Simulation summary

Al2B2SbAs3 in Cm / HSE06 / cell volume per atom 19.3 Å³ per atom
Cd5S3Se2 in Immm / PBEsol / cell volume per atom 20.7 Å³ per atom